DFT results

## LiBa3SrB3N6 (space group R-3m)
PBEsol results
remark: doubtful: the cell and its end members may not have kept one structure
mixing energy relative to LiSr<sub>4</sub>B<sub>3</sub>N<sub>6</sub> and LiBa<sub>4</sub>B<sub>3</sub>N<sub>6</sub> in the Im-3m structure: -0.823 meV/atom

## LiBaSr<sub>3</sub>B<sub>3</sub>N<sub>6</sub> (space group R-3m, no. 166)
PBEsol results
remark: doubtful: the cell and its end members may not have kept one structure
mixing energy relative to LiSr<sub>4</sub>B<sub>3</sub>N<sub>6</sub> and LiBa<sub>4</sub>B<sub>3</sub>N<sub>6</sub> in the Im-3m structure: -3.173 meV/atom